At the r²SCAN level, B₈BaO₆ (space group C2/m) shows a theoretical band gap Eg of 1.43 eV. According to r²SCAN, intermetallic Ca₃Sc₄Al₅ (space group P4/mmm) has a theoretical band gap Eg of 0.00 eV. According to HSE, SnCl2F2 (space group I4/mmm) has a theoretical band gap Eg of 3.75 eV. At the HSE level, AuCl₂I (space group C2/m) shows a theoretical band gap Eg of 1.71 eV.